Calculated properties

formula; case; functional; remark; result
single Se atom on free-standing monolayer 1H-MoS2 with O substituting one S in the top layer; final site for approach from above; r2SCAN+rVV10; -; "vertical height above the monolayer's mid-plane 3.59 Å; Bader charge on Se -0.04 e; μ_Se (PAW sphere) 0.00 Bohr magnetons; d_min(guest Se–sheet S) 2.08 Å; maximum atomic displacement Δr_max within the membrane 0.04 Å; net spin magnetic moment μs 0.00 Bohr magnetons"
one Cd atom on free-standing monolayer 1T-SnS2 with one S vacancy in the upper face; where it lands from above; r2SCAN+rVV10; this method missed its lab check; h above the central plane of the sheet 1.94 Å
Hf adatom on free-standing O-doped 1H-MoSe2 monolayer (one upper-face Se replaced by O); landing site when arriving from above; r2SCAN+rVV10; this method missed its lab check; h above the central plane of the sheet 2.15 Å
one Ca atom on free-standing monolayer 1H-NbS2 with one S vacancy in the upper face; where it lands from above; rev-vdW-DF2; the same calculation in r2SCAN+rVV10 missed its lab check; h above the central plane of the sheet 2.99 Å
one Sr atom on free-standing monolayer 1H-MoSe2 with one Se vacancy in the upper face; where it lands from below; r2SCAN+rVV10; this method missed its lab check; h above the central plane of the sheet -3.68 Å
one Sn atom on free-standing monolayer 1H-MoSe2 with O in place of one Se of the upper face; at the transition state for passing through; r2SCAN+rVV10; -; "h above the central plane of the sheet -0.97 Å; Bader charge of Sn 0.75 e; Hirshfeld spin moment of Sn 0.00 Bohr magnetons; total spin moment M_tot 0.0 Bohr magnetons; shortest tin–selenium distance 2.41 Å; shortest tin–molybdenum distance 2.53 Å"
one calcium atom on an unsupported 1H-phase WSe2 monolayer with one selenium vacancy on the upper side; at the highest point of the minimum-energy path through the sheet; r2SCAN+rVV10; -; "h above the central plane of the sheet -0.92 Å; Bader charge of Ca 1.26 e; shortest calcium–selenium distance 2.52 Å; shortest calcium–tungsten distance 2.70 Å; E_def of the sheet 6.05 eV"
lone cadmium atom on a free-standing one-layer 1H-WS2 membrane with a top-side S vacancy dimer; landing site when arriving from above; r2SCAN+rVV10; this method missed its lab check; h above the central plane of the sheet 2.45 Å